Simulation summary

chalcopyrite InGaP2 (space group I-42d) by LDA -> volume 22.2 Å³ per atom